Relaxed structures from a DFT study of the etch step (*O)Si(OH)3 + H2O(g) → *OH + Si(OH)4(g) (H2O breaking the last Si-O back bond; once the site has reacted with 2 H2O) on amorphous SiO2 with 1.4 free OH per nm²

They can include metastable forms, forms that only their symmetry keeps from distorting, and reference structures, such as a clean host or a free molecule. Many lattices were held, and may come from another functional. Learned potentials proposed many of the starting structures, and made any amorphous part.

A slab (14 H, 61 O and 29 Si atoms), relaxed in r2SCAN+rVV10 with the first 34 atoms held:
104
Lattice="12.0481 0 0 -0.1842 12.0409 0 0 0 25" pbc="T T F"
H 6.495 8.504 6
H 1.397 2.37 6.221
H 5.891 4.253 6.189
H 11.44 11.547 6.235
O 0.269 11.591 6.618
O 0.771 2.226 6.933
O 8.161 3.645 7.092
H 10.633 4.226 7.212
Si 6.606 3.958 7.436
Si 6.571 8.685 7.449
Si 0.771 0.764 7.654
O 7.192 10.182 7.744
H 2.94 4.14 7.884
Si 9.444 3.98 8.027
O 5.941 2.668 8.148
O 7.549 7.546 8.092
O 5.076 8.57 8.086
O 2.237 0.405 8.21
O 6.488 5.182 8.481
O 9.145 0.083 8.704
O 11.695 0.874 8.784
O 9.067 5.368 8.81
O 3.884 10.753 8.875
O 9.703 2.679 8.951
Si 7.654 6.183 8.968
Si 7.948 10.878 9.001
Si 3.326 0.06 9.347
Si 10.2 1.178 9.301
Si 4.285 9.267 9.312
O 8.806 9.659 9.647
O 2.968 8.441 9.835
O 6.863 11.426 10.101
O 5.329 9.28 10.562
O 2.308 11.819 10.685
Si 3.046 4.284 9.369
O 3.092 5.877 9.534
O 4.468 1.138 9.633
Si 5.363 2.459 9.623
O 4.424 3.697 10.028
O 1.826 3.623 10.217
O 6.689 2.32 10.541
O 7.343 6.38 10.553
Si 2.88 7.037 10.613
O 10.33 1.046 10.885
O 1.457 6.895 11.317
Si 9.112 9.438 11.264
O 9.075 3.195 11.61
O 11.748 3.154 11.651
Si 1.303 3.343 11.74
O 4.13 7.083 11.654
O 10.555 10.015 11.694
Si 7.042 11.528 11.7
Si 7.661 2.464 11.79
O 8.963 7.91 11.779
Si 10.433 2.302 11.924
Si 5.018 8.417 11.921
Si 7.648 6.974 12.033
Si 1.963 0.288 12.147
O 7.977 10.287 12.078
O 8.108 0.858 12.218
O 1.966 1.928 12.243
O 6.417 7.922 12.522
O 0.273 11.804 12.467
O 11.36 5.981 12.561
O 5.721 11.777 12.59
O 1.58 4.665 12.671
Si 0.898 6.185 12.672
O 4.211 9.369 12.916
O 6.824 3.036 13.006
Si 11.213 10.737 13.006
H 10.784 6.559 13.093
O 7.782 5.864 13.219
O 2.792 11.675 13.236
O 10.31 1.651 13.368
Si 9.078 0.612 13.912
O 1.316 7.242 13.859
O -0.052 9.607 13.867
Si 3.533 10.413 13.94
O 9.968 11.355 13.899
Si 5.946 11.979 14.247
H 5.417 7.019 14.417
O 7.543 11.629 14.417
Si 7.05 2.631 14.574
Si 1.056 8.677 14.61
H 8.326 9.717 14.63
Si 7.103 5.627 14.723
O 10.311 7.215 14.667
O 5.908 1.467 14.804
O 8.465 1.887 14.827
O 5.568 6.131 14.752
O 8.126 8.781 14.776
O 2.443 9.534 14.751
O 4.769 11.025 14.845
H 10.852 6.509 15.111
O 7.021 4.081 15.272
Si 9.028 7.69 15.539
O 8.044 6.418 15.787
O -0.037 5.56 15.863
O 0.604 8.342 16.138
H 0.484 6.298 16.221
H 11.729 8.493 16.387
H 11.785 4.992 16.606
O 9.701 8.216 16.939
H 9.13 8.553 17.632

A slab (14 H, 61 O and 29 Si atoms), relaxed in r2SCAN+rVV10 with the first 34 atoms held:
104
Lattice="12.0481 0 0 -0.1842 12.0409 0 0 0 25" pbc="T T F"
H 6.495 8.504 6
H 1.397 2.37 6.221
H 5.891 4.253 6.189
H 11.44 11.547 6.235
O 0.269 11.591 6.618
O 0.771 2.226 6.933
O 8.161 3.645 7.092
H 10.633 4.226 7.212
Si 6.606 3.958 7.436
Si 6.571 8.685 7.449
Si 0.771 0.764 7.654
O 7.192 10.182 7.744
H 2.94 4.14 7.884
Si 9.444 3.98 8.027
O 5.941 2.668 8.148
O 7.549 7.546 8.092
O 5.076 8.57 8.086
O 2.237 0.405 8.21
O 6.488 5.182 8.481
O 9.145 0.083 8.704
O 11.695 0.874 8.784
O 9.067 5.368 8.81
O 3.884 10.753 8.875
O 9.703 2.679 8.951
Si 7.654 6.183 8.968
Si 7.948 10.878 9.001
Si 3.326 0.06 9.347
Si 10.2 1.178 9.301
Si 4.285 9.267 9.312
O 8.806 9.659 9.647
O 2.968 8.441 9.835
O 6.863 11.426 10.101
O 5.329 9.28 10.562
O 2.308 11.819 10.685
Si 3.048 4.292 9.376
O 4.466 1.137 9.635
Si 5.363 2.454 9.618
O 3.092 5.883 9.555
O 4.425 3.693 10.03
O 1.824 3.652 10.238
O 6.709 2.29 10.503
O 7.336 6.391 10.545
Si 2.889 7.047 10.633
O 10.327 1.055 10.886
Si 9.109 9.443 11.266
O 1.469 6.916 11.355
O 9.062 3.197 11.608
O 11.734 3.172 11.652
O 4.149 7.087 11.661
O 10.543 10.038 11.695
Si 7.034 11.519 11.698
Si 7.654 2.454 11.766
Si 1.288 3.362 11.754
O 8.985 7.904 11.764
Si 10.425 2.312 11.924
Si 5.041 8.418 11.939
Si 7.659 6.97 12.024
Si 1.961 0.304 12.144
O 7.965 10.277 12.086
O 8.113 0.847 12.215
O 1.963 1.948 12.243
O 0.254 11.851 12.443
O 6.453 7.934 12.53
O 11.34 6.043 12.639
O 5.711 11.795 12.573
O 1.525 4.681 12.708
Si 0.895 6.22 12.713
H 10.791 6.834 12.719
O 6.764 3.011 12.947
O 4.223 9.395 12.896
Si 11.224 10.761 12.994
O 7.826 5.819 13.153
O 2.78 11.682 13.234
O 10.298 1.666 13.369
O 0.001 9.654 13.829
Si 9.05 0.642 13.891
O 1.313 7.251 13.908
Si 3.527 10.413 13.931
O 9.97 11.379 13.912
Si 5.906 11.999 14.23
O 7.51 11.648 14.416
Si 6.969 2.644 14.526
Si 1.056 8.695 14.644
O 9.956 7.877 14.704
O 2.457 9.538 14.746
O 5.844 1.478 14.78
O 8.401 1.921 14.773
Si 7.56 5.53 14.761
H 9.877 6.903 14.793
O 4.761 11.028 14.836
H 7.682 10.014 15.102
O 6.85 4.103 15.182
O 9.089 5.449 15.346
H 6.827 7.587 15.344
O 6.608 6.639 15.421
O 7.767 9.166 15.583
H 10.287 10.625 15.71
Si 9.281 8.675 15.948
O 0.553 8.412 16.141
H 9.18 5.634 16.291
O 10.225 9.936 16.388
H -0.137 9.009 16.472
O 9.19 7.628 17.196
H 8.615 7.867 17.928

A slab (14 H, 61 O and 29 Si atoms), relaxed in r2SCAN+rVV10 with the first 34 atoms held:
104
Lattice="12.0481 0 0 -0.1842 12.0409 0 0 0 25" pbc="T T F"
H 6.495 8.504 6
H 1.397 2.37 6.221
H 5.891 4.253 6.189
H 11.44 11.547 6.235
O 0.269 11.591 6.618
O 0.771 2.226 6.933
O 8.161 3.645 7.092
H 10.633 4.226 7.212
Si 6.606 3.958 7.436
Si 6.571 8.685 7.449
Si 0.771 0.764 7.654
O 7.192 10.182 7.744
H 2.94 4.14 7.884
Si 9.444 3.98 8.027
O 5.941 2.668 8.148
O 7.549 7.546 8.092
O 5.076 8.57 8.086
O 2.237 0.405 8.21
O 6.488 5.182 8.481
O 9.145 0.083 8.704
O 11.695 0.874 8.784
O 9.067 5.368 8.81
O 3.884 10.753 8.875
O 9.703 2.679 8.951
Si 7.654 6.183 8.968
Si 7.948 10.878 9.001
Si 3.326 0.06 9.347
Si 10.2 1.178 9.301
Si 4.285 9.267 9.312
O 8.806 9.659 9.647
O 2.968 8.441 9.835
O 6.863 11.426 10.101
O 5.329 9.28 10.562
O 2.308 11.819 10.685
Si 3.039 4.289 9.378
O 4.469 1.138 9.637
Si 5.366 2.459 9.625
O 3.067 5.88 9.568
O 4.415 3.693 10.028
O 1.813 3.641 10.241
O 6.698 2.331 10.539
O 7.3 6.354 10.54
Si 2.886 7.052 10.641
O 10.372 1.061 10.882
Si 9.122 9.422 11.258
O 1.466 6.906 11.382
O 9.091 3.19 11.621
O 11.725 3.241 11.709
O 4.143 7.097 11.667
O 8.968 7.868 11.667
O 10.565 9.991 11.694
Si 7.061 11.517 11.701
Si 7.673 2.447 11.79
Si 1.305 3.355 11.766
Si 10.448 2.294 11.935
Si 5.044 8.424 11.944
Si 7.646 6.968 12
Si 1.953 0.281 12.147
O 7.99 10.272 12.079
O 8.139 0.846 12.197
O 1.94 1.929 12.247
H 10.955 5.435 12.361
O 0.258 11.815 12.439
O 6.47 7.966 12.507
O 5.746 11.798 12.594
O 1.586 4.67 12.718
Si 0.975 6.216 12.771
O 11.394 6.13 12.862
O 4.223 9.402 12.904
O 6.845 3.008 13.013
Si 11.243 10.706 13.001
O 7.805 5.835 13.157
O 2.779 11.674 13.246
O 10.347 1.634 13.369
O 0.09 9.609 13.782
Si 9.125 0.584 13.926
H 10.238 7.32 13.855
Si 3.555 10.429 13.945
O 10.011 11.335 13.906
O 1.39 7.246 13.953
Si 5.972 12.002 14.25
O 9.779 8.054 14.296
O 7.566 11.615 14.414
Si 7.111 2.633 14.585
O 5.582 6.111 14.615
Si 7.109 5.641 14.668
Si 1.112 8.709 14.673
O 5.957 1.479 14.831
O 8.512 1.86 14.829
O 2.523 9.541 14.82
O 4.793 11.049 14.846
O 7.135 4.094 15.246
H 5.306 6.864 15.197
H 7.929 9.928 15.178
Si 8.867 7.892 15.614
O 8.043 6.496 15.687
O 7.768 9.092 15.653
H 5.929 8.721 16.066
O 5.148 8.161 16.224
O 0.595 8.5 16.173
H 4.376 8.736 16.218
H 11.717 8.285 16.377
O 9.921 7.961 16.867
H 9.6 7.885 17.768

A slab (14 H, 61 O and 29 Si atoms), relaxed in r2SCAN+rVV10 with the first 34 atoms held:
104
Lattice="12.0481 0 0 -0.1842 12.0409 0 0 0 25" pbc="T T F"
H 6.495 8.504 6
H 1.397 2.37 6.221
H 5.891 4.253 6.189
H 11.44 11.547 6.235
O 0.269 11.591 6.618
O 0.771 2.226 6.933
O 8.161 3.645 7.092
H 10.633 4.226 7.212
Si 6.606 3.958 7.436
Si 6.571 8.685 7.449
Si 0.771 0.764 7.654
O 7.192 10.182 7.744
H 2.94 4.14 7.884
Si 9.444 3.98 8.027
O 5.941 2.668 8.148
O 7.549 7.546 8.092
O 5.076 8.57 8.086
O 2.237 0.405 8.21
O 6.488 5.182 8.481
O 9.145 0.083 8.704
O 11.695 0.874 8.784
O 9.067 5.368 8.81
O 3.884 10.753 8.875
O 9.703 2.679 8.951
Si 7.654 6.183 8.968
Si 7.948 10.878 9.001
Si 3.326 0.06 9.347
Si 10.2 1.178 9.301
Si 4.285 9.267 9.312
O 8.806 9.659 9.647
O 2.968 8.441 9.835
O 6.863 11.426 10.101
O 5.329 9.28 10.562
O 2.308 11.819 10.685
Si 3.039 4.289 9.378
O 4.47 1.138 9.636
Si 5.366 2.459 9.625
O 3.069 5.88 9.567
O 4.415 3.693 10.028
O 1.813 3.642 10.24
O 6.699 2.331 10.538
O 7.302 6.355 10.54
Si 2.886 7.052 10.641
O 10.372 1.061 10.881
Si 9.122 9.424 11.259
O 1.465 6.904 11.379
O 9.091 3.191 11.62
O 11.725 3.242 11.708
O 4.143 7.097 11.667
O 8.967 7.871 11.673
O 10.564 9.993 11.695
Si 7.06 11.519 11.701
Si 7.673 2.448 11.79
Si 1.306 3.356 11.765
Si 10.447 2.295 11.935
Si 5.042 8.425 11.944
Si 7.644 6.97 12.001
Si 1.953 0.282 12.147
O 7.99 10.274 12.079
O 8.139 0.847 12.197
O 1.942 1.93 12.245
H 10.964 5.401 12.37
O 0.256 11.82 12.435
O 6.469 7.967 12.506
O 5.745 11.8 12.594
O 1.587 4.669 12.717
Si 0.973 6.214 12.768
O 11.392 6.118 12.853
O 4.222 9.404 12.901
O 6.843 3.009 13.011
Si 11.243 10.71 13.001
O 7.802 5.837 13.158
O 2.776 11.674 13.246
O 10.346 1.635 13.369
H 10.247 7.295 13.846
O 0.094 9.619 13.783
Si 9.123 0.586 13.926
O 1.38 7.248 13.949
Si 3.554 10.429 13.944
O 10.009 11.337 13.906
Si 5.971 12.003 14.25
O 9.815 8.036 14.303
O 7.565 11.618 14.415
Si 7.107 2.635 14.584
O 5.593 6.131 14.633
Si 7.115 5.645 14.673
Si 1.11 8.711 14.671
O 5.955 1.48 14.831
O 8.51 1.863 14.827
O 2.524 9.538 14.818
O 4.792 11.049 14.845
O 7.131 4.096 15.245
H 5.321 6.877 15.226
H 7.938 9.92 15.155
Si 8.883 7.888 15.608
O 7.774 9.08 15.623
O 8.065 6.488 15.687
H 5.932 8.731 16.072
O 0.598 8.503 16.174
H 4.381 8.742 16.225
O 5.156 8.172 16.254
H 11.722 8.286 16.38
O 9.919 7.983 16.874
H 9.578 7.974 17.77

A slab (14 H, 61 O and 29 Si atoms), relaxed in r2SCAN+rVV10 with the first 34 atoms held:
104
Lattice="12.0481 0 0 -0.1842 12.0409 0 0 0 25" pbc="T T F"
H 6.495 8.504 6
H 1.397 2.37 6.221
H 5.891 4.253 6.189
H 11.44 11.547 6.235
O 0.269 11.591 6.618
O 0.771 2.226 6.933
O 8.161 3.645 7.092
H 10.633 4.226 7.212
Si 6.606 3.958 7.436
Si 6.571 8.685 7.449
Si 0.771 0.764 7.654
O 7.192 10.182 7.744
H 2.94 4.14 7.884
Si 9.444 3.98 8.027
O 5.941 2.668 8.148
O 7.549 7.546 8.092
O 5.076 8.57 8.086
O 2.237 0.405 8.21
O 6.488 5.182 8.481
O 9.145 0.083 8.704
O 11.695 0.874 8.784
O 9.067 5.368 8.81
O 3.884 10.753 8.875
O 9.703 2.679 8.951
Si 7.654 6.183 8.968
Si 7.948 10.878 9.001
Si 3.326 0.06 9.347
Si 10.2 1.178 9.301
Si 4.285 9.267 9.312
O 8.806 9.659 9.647
O 2.968 8.441 9.835
O 6.863 11.426 10.101
O 5.329 9.28 10.562
O 2.308 11.819 10.685
Si 3.041 4.291 9.374
O 4.472 1.137 9.636
Si 5.365 2.46 9.625
O 3.081 5.882 9.557
O 4.415 3.693 10.027
O 1.811 3.645 10.23
O 6.699 2.34 10.539
O 7.349 6.384 10.55
Si 2.871 7.049 10.632
O 10.375 1.062 10.881
O 1.435 6.885 11.337
Si 9.112 9.441 11.264
O 9.097 3.198 11.617
O 11.728 3.245 11.703
O 4.108 7.105 11.679
O 10.554 10.029 11.664
Si 7.052 11.534 11.698
Si 7.678 2.457 11.787
Si 1.308 3.359 11.757
O 8.967 7.913 11.787
Si 10.452 2.298 11.931
Si 5.013 8.433 11.944
Si 7.639 6.985 12.032
O 7.975 10.286 12.079
Si 1.969 0.287 12.152
O 8.142 0.856 12.189
O 1.942 1.935 12.237
H 10.949 5.424 12.381
O 6.427 7.946 12.514
O 0.276 11.813 12.453
O 5.737 11.821 12.584
O 1.592 4.672 12.705
Si 0.97 6.214 12.747
O 11.393 6.122 12.875
O 4.193 9.434 12.875
O 6.858 3.019 13.015
Si 11.242 10.715 12.982
O 7.821 5.865 13.201
O 2.8 11.704 13.248
O 10.352 1.633 13.364
O 0.02 9.557 13.747
Si 9.125 0.587 13.917
O 1.419 7.257 13.901
O 10.004 11.33 13.891
Si 3.553 10.438 13.955
Si 5.965 12.011 14.24
H 10.267 7.108 14.273
O 7.563 11.626 14.393
O 5.468 5.909 14.502
Si 7.117 2.622 14.585
Si 1.105 8.709 14.626
Si 7.029 5.594 14.658
O 5.959 1.484 14.829
O 8.522 1.857 14.828
O 2.46 9.597 14.791
H 7.996 9.872 14.838
O 4.786 11.079 14.842
H 5.169 6.77 14.882
O 10.138 7.612 15.092
O 7.744 8.957 15.057
O 7.139 4.069 15.264
H 5.974 8.674 15.441
O 5.068 8.311 15.51
O 7.803 6.497 15.757
Si 8.685 7.854 15.789
H 11.694 8.097 16.075
O 0.549 8.452 16.115
H 4.774 8.478 16.41
O 8.962 8.362 17.301
H 9.481 7.815 17.893

A slab (14 H, 61 O and 29 Si atoms), relaxed in r2SCAN+rVV10 with the first 34 atoms held:
104
Lattice="12.0481 0 0 -0.1842 12.0409 0 0 0 25" pbc="T T F"
H 6.495 8.504 6
H 1.397 2.37 6.221
H 5.891 4.253 6.189
H 11.44 11.547 6.235
O 0.269 11.591 6.618
O 0.771 2.226 6.933
O 8.161 3.645 7.092
H 10.633 4.226 7.212
Si 6.606 3.958 7.436
Si 6.571 8.685 7.449
Si 0.771 0.764 7.654
O 7.192 10.182 7.744
H 2.94 4.14 7.884
Si 9.444 3.98 8.027
O 5.941 2.668 8.148
O 7.549 7.546 8.092
O 5.076 8.57 8.086
O 2.237 0.405 8.21
O 6.488 5.182 8.481
O 9.145 0.083 8.704
O 11.695 0.874 8.784
O 9.067 5.368 8.81
O 3.884 10.753 8.875
O 9.703 2.679 8.951
Si 7.654 6.183 8.968
Si 7.948 10.878 9.001
Si 3.326 0.06 9.347
Si 10.2 1.178 9.301
Si 4.285 9.267 9.312
O 8.806 9.659 9.647
O 2.968 8.441 9.835
O 6.863 11.426 10.101
O 5.329 9.28 10.562
O 2.308 11.819 10.685
Si 3.053 4.292 9.37
O 3.138 5.884 9.528
O 4.476 1.131 9.635
Si 5.369 2.453 9.623
O 4.418 3.682 10.034
O 1.816 3.661 10.23
O 6.709 2.326 10.524
O 7.318 6.364 10.545
Si 2.887 7.035 10.612
O 10.364 1.064 10.883
O 1.454 6.82 11.29
Si 9.119 9.44 11.266
O 9.096 3.203 11.613
O 11.734 3.236 11.706
O 4.118 7.101 11.673
O 8.951 7.9 11.721
O 10.563 10.005 11.707
Si 7.052 11.531 11.7
Si 7.675 2.465 11.778
Si 1.317 3.36 11.755
Si 10.448 2.3 11.934
Si 5.018 8.431 11.939
Si 7.636 6.981 12.01
Si 1.951 0.29 12.142
O 7.983 10.289 12.082
O 8.128 0.863 12.199
O 1.959 1.938 12.233
H 11.015 5.252 12.419
O 0.242 11.854 12.419
O 6.432 7.947 12.514
O 5.731 11.808 12.583
O 1.608 4.66 12.713
O 11.387 6.091 12.712
Si 0.967 6.197 12.722
O 4.218 9.407 12.916
O 6.834 3.046 12.984
Si 11.227 10.756 13.005
O 7.801 5.86 13.179
O 2.765 11.678 13.243
O 10.327 1.655 13.372
H 10.429 7.102 13.779
O 1.403 7.351 13.773
Si 9.091 0.613 13.92
O 0.073 9.718 13.853
O 9.978 11.364 13.895
Si 3.54 10.436 13.956
Si 5.95 12.015 14.24
O 10.165 7.848 14.351
O 7.543 11.643 14.413
Si 7.063 2.658 14.557
Si 1.101 8.725 14.618
Si 7.243 5.664 14.741
O 5.915 1.503 14.793
O 8.472 1.903 14.806
O 2.497 9.557 14.816
O 4.777 11.067 14.842
O 5.8 6.367 14.936
H 5.835 7.331 14.939
H 7.959 9.704 14.931
O 7.027 4.116 15.235
O 7.819 8.802 15.262
O 0.391 5.327 15.467
Si 9.069 7.792 15.52
O 8.381 6.326 15.688
H 1.104 4.795 15.836
H 0.518 6.206 15.855
O 0.608 8.286 16.091
H 11.722 8.368 16.353
O 9.94 8.194 16.85
H 9.486 8.363 17.678

A slab (12 H, 60 O and 29 Si atoms), relaxed in r2SCAN+rVV10 with the first 34 atoms held:
101
Lattice="12.0481 0 0 -0.1842 12.0409 0 0 0 25" pbc="T T F"
H 6.495 8.504 6
H 1.397 2.37 6.221
H 5.891 4.253 6.189
H 11.44 11.547 6.235
O 0.269 11.591 6.618
O 0.771 2.226 6.933
O 8.161 3.645 7.092
H 10.633 4.226 7.212
Si 6.606 3.958 7.436
Si 6.571 8.685 7.449
Si 0.771 0.764 7.654
O 7.192 10.182 7.744
H 2.94 4.14 7.884
Si 9.444 3.98 8.027
O 5.941 2.668 8.148
O 7.549 7.546 8.092
O 5.076 8.57 8.086
O 2.237 0.405 8.21
O 6.488 5.182 8.481
O 9.145 0.083 8.704
O 11.695 0.874 8.784
O 9.067 5.368 8.81
O 3.884 10.753 8.875
O 9.703 2.679 8.951
Si 7.654 6.183 8.968
Si 7.948 10.878 9.001
Si 3.326 0.06 9.347
Si 10.2 1.178 9.301
Si 4.285 9.267 9.312
O 8.806 9.659 9.647
O 2.968 8.441 9.835
O 6.863 11.426 10.101
O 5.329 9.28 10.562
O 2.308 11.819 10.685
Si 3.037 4.286 9.376
O 4.471 1.137 9.635
Si 5.365 2.458 9.624
O 3.07 5.878 9.562
O 4.414 3.691 10.029
O 1.809 3.637 10.234
O 6.702 2.333 10.53
O 7.325 6.365 10.546
Si 2.88 7.049 10.634
O 10.364 1.06 10.883
Si 9.117 9.437 11.264
O 1.459 6.904 11.365
O 9.093 3.194 11.62
O 11.73 3.229 11.716
O 4.132 7.094 11.667
O 8.962 7.896 11.732
O 10.557 10.013 11.69
Si 7.048 11.525 11.701
Si 7.672 2.454 11.785
Si 1.312 3.35 11.763
Si 10.444 2.289 11.941
Si 5.029 8.426 11.938
Si 7.644 6.974 12.015
Si 1.952 0.282 12.148
O 7.975 10.277 12.08
O 8.128 0.852 12.197
O 1.959 1.931 12.244
H 11.009 5.282 12.278
O 0.241 11.854 12.422
O 6.441 7.941 12.514
O 5.73 11.801 12.586
O 1.598 4.668 12.707
O 11.373 6.042 12.746
Si 0.951 6.203 12.743
O 4.228 9.401 12.908
O 6.833 3.023 12.997
Si 11.236 10.738 12.995
O 7.807 5.849 13.179
O 2.763 11.661 13.246
O 10.326 1.643 13.379
H 10.38 7.114 13.797
O 0.094 9.665 13.778
Si 9.096 0.591 13.928
O 1.3 7.241 13.932
O 9.989 11.345 13.896
Si 3.536 10.414 13.955
Si 5.948 11.995 14.246
O 10.182 7.835 14.419
O 7.545 11.622 14.41
Si 7.067 2.634 14.569
Si 7.238 5.644 14.739
Si 1.072 8.712 14.666
O 5.92 1.48 14.809
O 8.476 1.878 14.82
O 2.501 9.508 14.788
O 4.773 11.048 14.842
O 5.789 6.335 14.918
H 5.811 7.299 14.93
H 7.944 9.686 14.94
O 7.037 4.096 15.239
O 7.801 8.783 15.268
Si 9.049 7.78 15.558
O 8.368 6.307 15.692
O 0.591 8.525 16.179
H 11.714 8.338 16.399
O 9.89 8.16 16.906
H 9.428 8.349 17.724

A slab (10 H, 57 O and 28 Si atoms), relaxed in r2SCAN+rVV10 with the first 34 atoms held:
95
Lattice="12.0481 0 0 -0.1842 12.0409 0 0 0 25" pbc="T T F"
H 6.495 8.504 6
H 1.397 2.37 6.221
H 5.891 4.253 6.189
H 11.44 11.547 6.236
O 0.269 11.59 6.618
O 0.771 2.226 6.933
O 8.161 3.645 7.092
H 10.634 4.226 7.212
Si 6.606 3.958 7.436
Si 6.571 8.685 7.449
Si 0.771 0.764 7.654
O 7.192 10.182 7.744
H 2.94 4.14 7.884
Si 9.444 3.98 8.027
O 5.941 2.668 8.148
O 7.549 7.546 8.092
O 5.076 8.57 8.086
O 2.237 0.405 8.21
O 6.488 5.182 8.481
O 9.145 0.083 8.704
O 11.695 0.874 8.784
O 9.067 5.368 8.81
O 3.884 10.753 8.875
O 9.703 2.679 8.951
Si 7.654 6.183 8.968
Si 7.948 10.878 9
Si 3.326 0.06 9.346
Si 10.2 1.178 9.301
Si 4.285 9.267 9.312
O 8.806 9.659 9.647
O 2.968 8.441 9.835
O 6.863 11.426 10.101
O 5.329 9.28 10.562
O 2.308 11.819 10.685
Si 3.034 4.284 9.375
O 4.471 1.136 9.634
Si 5.363 2.459 9.624
O 3.087 5.876 9.566
O 4.407 3.689 10.03
O 1.799 3.637 10.222
O 6.693 2.349 10.535
O 7.331 6.405 10.539
Si 2.874 7.047 10.631
O 10.377 1.064 10.883
O 1.449 6.898 11.345
Si 9.112 9.445 11.267
O 9.087 3.198 11.608
O 11.72 3.235 11.716
O 4.126 7.097 11.684
O 10.55 10.034 11.68
Si 7.049 11.53 11.703
Si 7.672 2.45 11.785
Si 1.299 3.35 11.752
O 8.968 7.914 11.777
Si 10.434 2.296 11.941
Si 5.025 8.447 11.942
Si 7.651 6.989 12.021
O 7.966 10.277 12.075
Si 1.961 0.281 12.151
O 8.126 0.855 12.174
O 1.933 1.926 12.232
H 10.951 5.347 12.36
O 6.423 7.934 12.531
O 0.283 11.785 12.477
O 5.723 11.79 12.582
O 1.605 4.667 12.688
Si 0.94 6.195 12.726
O 11.38 6.086 12.802
O 4.185 9.399 12.899
O 6.849 3.003 13.014
Si 11.219 10.715 13.012
O 7.756 5.83 13.152
H 4.853 5.914 13.229
O 2.806 11.706 13.241
O 10.309 1.65 13.38
O -0.038 9.542 13.806
O 1.374 7.233 13.9
Si 3.537 10.439 13.949
O 10.001 11.356 13.908
Si 9.094 0.589 13.952
O 5.207 5.398 13.961
Si 5.958 11.982 14.243
Si 6.751 5.508 14.437
O 7.55 11.642 14.385
Si 7.062 2.612 14.593
Si 1.081 8.684 14.623
O 5.912 1.46 14.817
O 2.44 9.576 14.763
O 4.783 11.027 14.843
O 8.481 1.878 14.857
O 7.002 4.085 15.25
O 7.083 6.707 15.476
O 0.609 8.43 16.146
H 6.663 6.677 16.338
H 11.909 7.847 16.296

A slab (10 H, 57 O and 28 Si atoms), relaxed in r2SCAN+rVV10 with the first 34 atoms held:
95
Lattice="12.0481 0 0 -0.1842 12.0409 0 0 0 25" pbc="T T F"
H 6.495 8.504 6
H 1.397 2.37 6.221
H 5.891 4.253 6.189
H 11.44 11.547 6.235
O 0.269 11.591 6.618
O 0.771 2.226 6.933
O 8.161 3.645 7.092
H 10.633 4.226 7.212
Si 6.606 3.958 7.436
Si 6.571 8.685 7.449
Si 0.771 0.764 7.654
O 7.192 10.182 7.744
H 2.94 4.14 7.884
Si 9.444 3.98 8.027
O 5.941 2.668 8.148
O 7.549 7.546 8.092
O 5.076 8.57 8.086
O 2.237 0.405 8.21
O 6.488 5.182 8.481
O 9.145 0.083 8.704
O 11.695 0.874 8.784
O 9.067 5.368 8.81
O 3.884 10.753 8.875
O 9.703 2.679 8.951
Si 7.654 6.183 8.968
Si 7.948 10.878 9.001
Si 3.326 0.06 9.347
Si 10.2 1.178 9.301
Si 4.285 9.267 9.312
O 8.806 9.659 9.647
O 2.968 8.441 9.835
O 6.863 11.426 10.101
O 5.329 9.28 10.562
O 2.308 11.819 10.685
Si 3.04 4.289 9.372
O 3.087 5.881 9.549
O 4.466 1.139 9.633
Si 5.359 2.461 9.621
O 4.416 3.698 10.026
O 1.818 3.641 10.228
O 6.683 2.332 10.537
O 7.34 6.414 10.542
Si 2.888 7.044 10.626
O 10.339 1.045 10.884
O 1.465 6.91 11.342
Si 9.114 9.457 11.265
O 9.072 3.195 11.597
O 11.733 3.164 11.652
Si 1.285 3.347 11.744
O 4.146 7.089 11.658
O 10.556 10.032 11.686
Si 7.041 11.534 11.703
Si 7.66 2.458 11.784
O 8.993 7.918 11.796
Si 10.422 2.3 11.925
Si 5.035 8.423 11.936
Si 7.663 6.979 12.021
Si 1.968 0.293 12.148
O 7.966 10.28 12.076
O 8.11 0.859 12.192
O 1.954 1.935 12.241
O 6.446 7.934 12.542
O 0.289 11.793 12.485
O 11.351 5.996 12.627
H 10.762 6.759 12.629
O 5.716 11.79 12.586
O 1.541 4.666 12.695
Si 0.9 6.196 12.693
O 4.224 9.378 12.923
O 6.832 3.028 13.005
Si 11.218 10.732 13.014
O 7.836 5.836 13.148
O 2.818 11.701 13.227
O 10.301 1.655 13.368
O -0.056 9.555 13.826
Si 9.084 0.602 13.935
O 1.329 7.225 13.889
Si 3.546 10.434 13.935
O 9.991 11.364 13.906
Si 5.952 11.999 14.245
O 7.541 11.651 14.396
Si 7.061 2.635 14.577
Si 1.071 8.668 14.61
O 2.431 9.576 14.736
O 5.908 1.483 14.812
O 8.474 1.891 14.841
Si 7.515 5.596 14.755
H 6.234 7.414 14.8
O 4.777 11.039 14.847
O 6.29 6.549 15.217
O 7.025 4.099 15.25
O 8.95 5.926 15.43
O 0.563 8.298 16.1
H 9.1 5.682 16.346
H 0.483 9.014 16.732
